Q: What does r2SCAN+rVV10 give for one Ar atom in amorphous phase of Zr2Al2O7 (static geometry at the minimum-energy site of one simulation cell, centre 2.23 Å from the closest atom of the guest-free glass, closest contact Ar···O = 2.58 Å) (remark: a learned potential made the glass; bonds of the glass change)?
A: The harmonic wavenumber of the guest with the glass held still (highest mode) is 230 cm-1, the harmonic wavenumber of the guest with the glass held still (2nd highest mode) is 220 cm-1 and the harmonic wavenumber of the guest with the glass held still (3rd highest mode) is 120 cm-1.

Q: What does r2SCAN+rVV10 give for one H2 molecule in amorphous phase of HfAl2O5 (TS geometry at one supercell's bottleneck, centred 1.61 Å from the nearest atom of the empty host, with a closest H–O contact of 1.74 Å) (remark: a learned potential made the glass; bonds of the glass change; for the intact gas, which may also react with the glass; one of the path's saddles is unconfirmed, so the barrier may be too low)?
A: The harmonic wavenumber of the guest with the glass held still (highest mode) is 4190 cm-1, the harmonic wavenumber of the guest with the glass held still (2nd highest mode) is 1120 cm-1, the harmonic wavenumber of the guest with the glass held still (3rd highest mode) is 900 cm-1, the harmonic wavenumber of the guest with the glass held still (4th highest mode) is 830 cm-1 and the harmonic wavenumber of the guest with the glass held still (5th highest mode) is 740 cm-1.

Task: estimate the r2SCAN+rVV10 result for one Ar atom in amorphous phase of TiSi2O6 (at one cell's bottleneck, in a ring of 1 Ti, 7 Si and 8 O atoms, centred 1.75 Å from the nearest atom of the undisturbed glass, closest contact Ar to O 2.66 Å, at the transition state) (remark: a learned potential made the glass).
Answer: harmonic wavenumber of the guest with the glass held still (highest mode) 240 cm-1 and harmonic wavenumber of the guest with the glass held still (2nd highest mode) 190 cm-1